Ti₃SnO₈ [P-42₁m, no. 113] by r²SCAN => calculated E_g 2.4 eV